Simulation summary

amorphous InGaZnO4 with a low mass density of 4.75 g cm⁻³, O atom (neighbours Ga at 1.86 Å (which has 4 O), In at 2.10 Å (3 O), In at 2.19 Å (6 O); 2.96 Å from the defect) at an O vacancy holding one H (charge 0; as H on metal; the missing O was bonded to 2 In and 1 Zn; nearest metals Zn at 1.7 Å, In at 2.3 Å, In at 2.4 Å, Ga at 3.2 Å and Ga at 3.7 Å); HSE06 on r²SCAN geometries (remark: a learned potential made the glass; this form is never the stable one in HSE06); N_s↑ − N_s↓ in the atom's PAW sphere: 0.009 electrons; α minus β p-electron population in the atom's PAW sphere: 0.047 electrons
a-InGaZnO (In:Ga:Zn = 1:2:1), Zn atom (neighbours O at 1.92, 1.96, 1.97 and 2.10 Å; nearest metal Ga at 2.89 Å; 4.57 Å from the defect) at an O vacancy (charge +1; the missing O was bonded to 1 In and 2 Ga; nearest metals Ga at 1.7 Å, In at 2.7 Å, Ga at 2.9 Å, Ga at 3.0 Å and Zn at 3.1 Å); HSE06 on r²SCAN geometries (remark: a learned potential made the glass; this form is never the stable one in HSE06); N_s↑ − N_s↓ in the atom's PAW sphere: 0.002 electrons; α minus β p-electron population in the atom's PAW sphere: 0.002 electrons; spin-up minus spin-down d occupation in the atom's PAW sphere: 0.001 electrons
a-InGaZnO (In:Ga:Zn = 1:4:1), O atom (neighbours Ga at 1.82 Å (which has 4 O), Ga at 1.85 Å (3 O), Zn at 1.89 Å (4 O); 2.93 Å from the defect) at an O vacancy (charge +1; the missing O was bonded to 1 In and 2 Ga; nearest metals Ga at 1.7 Å, Ga at 2.2 Å, In at 2.5 Å, Ga at 3.1 Å and Ga at 3.4 Å); HSE06 on r²SCAN geometries (remark: a learned potential made the glass; this form is never the stable one in HSE06); N_s↑ − N_s↓ in the atom's PAW sphere: 0.006 electrons; α minus β p-electron population in the atom's PAW sphere: 0.059 electrons
amorphous oxide of Ga and Zn in the atomic ratio 1:2, O atom (neighbours Ga at 1.86 Å (which has 4 O), Zn at 1.96 Å (4 O), Zn at 1.97 Å (4 O), Zn at 2.49 Å (5 O); 2.42 Å from the defect) at an O vacancy (charge +1; the missing O was bonded to 2 Ga and 1 Zn; nearest metals Zn at 1.8 Å, Ga at 1.9 Å, Ga at 2.3 Å, Zn at 2.8 Å and Ga at 3.4 Å); HSE06 on r²SCAN geometries (remark: a learned potential made the glass; it may ionize in a larger cell; this form is never the stable one in HSE06); N_s↑ − N_s↓ in the atom's PAW sphere: 0.012 electrons; α minus β p-electron population in the atom's PAW sphere: 0.084 electrons